Computed values

r2SCAN+rVV10 shifted to the HSE06 gap run on monoclinic Ac2CdCl8 (C2/m, No. 12) finished: refractive index at long wavelengths = 1.83, electronic permittivity = 3.36, refractive index at 589 nm = 1.86, birefringence at long wavelengths = 0.082, birefringence at 589 nm = 0.088, Abbe number = 40
r2SCAN shifted to the HSE06 gap run on ZrTi2O6 (Cm) finished: refractive index at long wavelengths = 2.20, electronic permittivity = 4.84, refractive index at 589 nm = 2.26, birefringence at long wavelengths = 0.068, birefringence at 589 nm = 0.077, Abbe number = 27
r2SCAN+rVV10 shifted to the HSE06 gap run on Ca2YPaSb4 (P2/m) finished: refractive index at long wavelengths = 4.05, electronic permittivity = 16.4, refractive index at 589 nm = 3.38, birefringence at long wavelengths = 0.321, birefringence at 589 nm = 0.278, onset of direct absorption at 1 per μm = 0.66 eV
r2SCAN+rVV10 shifted to the HSE06 gap run on triclinic ZnIn2Te2S2 (P1, No. 1) finished: refractive index at long wavelengths = 2.69, electronic permittivity = 7.26, refractive index at 589 nm = 3.06, birefringence at long wavelengths = 0.140, birefringence at 589 nm = 0.205, onset of direct absorption at 1 per μm = 1.90 eV
r2SCAN+rVV10 shifted to the HSE06 gap run on orthorhombic CH5FO4PSc (P2_12_12_1, No. 19) finished: refractive index at long wavelengths = 1.59, electronic permittivity = 2.53, refractive index at 589 nm = 1.60, birefringence at long wavelengths = 0.004, birefringence at 589 nm = 0.005, Abbe number = 66
r2SCAN+rVV10 shifted to the HSE06 gap run on orthorhombic C2H7N7 (Pnma, No. 62) finished: refractive index at long wavelengths = 1.60, electronic permittivity = 2.56, refractive index at 589 nm = 1.62, birefringence at long wavelengths = 0.257, birefringence at 589 nm = 0.271, Abbe number = 48
r2SCAN shifted to the HSE06 gap run on CsZn4(BO3)3 (P2/c) finished: refractive index at long wavelengths = 1.66, electronic permittivity = 2.75, refractive index at 589 nm = 1.67, birefringence at long wavelengths = 0.054, birefringence at 589 nm = 0.056, Abbe number = 58
r2SCAN shifted to the HSE06 gap run on tetragonal Hf7ZrO16 (I-4m2, No. 119) finished: refractive index at long wavelengths = 2.11, electronic permittivity = 4.45, refractive index at 589 nm = 2.14, birefringence at long wavelengths = 0.089, birefringence at 589 nm = 0.095, Abbe number = 49
r2SCAN shifted to the HSE06 gap + SOC run on rhombohedral CsAg2BiCl6 (R3, No. 146) finished: refractive index at long wavelengths = 1.97, electronic permittivity = 3.89, refractive index at 589 nm = 2.05, birefringence at long wavelengths = 0.010, birefringence at 589 nm = 0.015, Abbe number = 13
r2SCAN+rVV10 shifted to the HSE06 gap run on rhombohedral NaGaSn2Cl6 (R3, No. 146) finished: refractive index at long wavelengths = 2.00, electronic permittivity = 4.01, refractive index at 589 nm = 2.08, birefringence at long wavelengths = 0.027, birefringence at 589 nm = 0.030, Abbe number = 17
r2SCAN+rVV10 shifted to the HSE06 gap run on CH6O8P2Pu (P21/c) finished: refractive index at long wavelengths = 1.76, electronic permittivity = 3.11, refractive index at 589 nm = 1.80, birefringence at long wavelengths = 0.026, birefringence at 589 nm = 0.033, Abbe number = 28
r2SCAN shifted to the HSE06 gap run on CsVO2(SO4) (Pbcm) finished: refractive index at long wavelengths = 1.80, electronic permittivity = 3.23, refractive index at 589 nm = 1.85, birefringence at long wavelengths = 0.131, birefringence at 589 nm = 0.162, Abbe number = 20
r2SCAN shifted to the HSE06 gap + SOC run on orthorhombic Bi(TeO3)F (Pca2_1, No. 29) finished: refractive index at long wavelengths = 2.17, electronic permittivity = 4.69, refractive index at 589 nm = 2.24, birefringence at long wavelengths = 0.085, birefringence at 589 nm = 0.098, Abbe number = 20
r2SCAN shifted to the HSE06 gap run on orthorhombic K2RuO3(OH)2 (P2_12_12_1, No. 19) finished: refractive index at long wavelengths = 1.82, electronic permittivity = 3.32, refractive index at 589 nm = 1.88, birefringence at long wavelengths = 0.126, birefringence at 589 nm = 0.143, Abbe number = 19
r2SCAN+rVV10 shifted to the HSE06 gap run on rhombohedral TlSrTeBr (R3m, No. 160) finished: refractive index at long wavelengths = 2.34, electronic permittivity = 5.45, refractive index at 589 nm = 2.52, birefringence at long wavelengths = 0.024, birefringence at 589 nm = 0.042, onset of direct absorption at 1 per μm = 2.96 eV
r2SCAN shifted to the HSE06 gap run on BaCuCrSe3 (P21/m) finished: refractive index at long wavelengths = 2.89, electronic permittivity = 8.37, refractive index at 589 nm = 3.37, birefringence at long wavelengths = 0.254, birefringence at 589 nm = 0.426, onset of direct absorption at 1 per μm = 1.19 eV
r2SCAN shifted to the HSE06 gap run on K5Nb(CN)8 (I-4) finished: refractive index at long wavelengths = 1.80, electronic permittivity = 3.25, refractive index at 589 nm = 1.88, birefringence at long wavelengths = 0.044, birefringence at 589 nm = 0.077, onset of direct absorption at 1 per μm = 2.93 eV
r2SCAN shifted to the HSE06 gap run on triclinic SrBiVO5 (P-1, No. 2) finished: refractive index at long wavelengths = 2.04, electronic permittivity = 4.18, refractive index at 589 nm = 2.11, birefringence at long wavelengths = 0.067, birefringence at 589 nm = 0.081, Abbe number = 23
r2SCAN+rVV10 shifted to the HSE06 gap run on CuInZrTe3 (P21/m) finished: refractive index at long wavelengths = 4.24, electronic permittivity = 18.0, refractive index at 589 nm = 4.40, birefringence at long wavelengths = 0.628, birefringence at 589 nm = 0.368, onset of direct absorption at 1 per μm = 0.48 eV
r2SCAN shifted to the HSE06 gap run on Ca4PbSn (P4/mmm) finished: refractive index at long wavelengths = 3.22, electronic permittivity = 10.4, refractive index at 589 nm = 3.21, birefringence at long wavelengths = 0.001, birefringence at 589 nm = 0.091, onset of direct absorption at 1 per μm = 1.17 eV
r2SCAN+rVV10 shifted to the HSE06 gap run on triclinic C11H16Cl2N2O2Zn (P-1, No. 2) finished: refractive index at long wavelengths = 1.77, electronic permittivity = 3.12, refractive index at 589 nm = 1.82, birefringence at long wavelengths = 0.300, birefringence at 589 nm = 0.366, Abbe number = 17
r2SCAN+U shifted to the HSE06 gap run on tetragonal FeVAsO6 (P4_2nm, No. 102) finished: refractive index at long wavelengths = 2.34, electronic permittivity = 5.48, refractive index at 589 nm = 2.47, birefringence at long wavelengths = 0.130, birefringence at 589 nm = 0.142, Abbe number = 13
r2SCAN+U shifted to the HSE06 gap run on orthorhombic ZnCr2PaO8 (F222, No. 22) finished: refractive index at long wavelengths = 2.32, electronic permittivity = 5.40, refractive index at 589 nm = 2.83, birefringence at long wavelengths = 0.300, birefringence at 589 nm = 1.057, onset of direct absorption at 1 per μm = 2.20 eV
r2SCAN+rVV10 shifted to the HSE06 gap run on triclinic C18H38Cl4CrO4Zn2 (P-1, No. 2) finished: refractive index at long wavelengths = 1.59, electronic permittivity = 2.52, refractive index at 589 nm = 1.60, birefringence at long wavelengths = 0.043, birefringence at 589 nm = 0.046, Abbe number = 68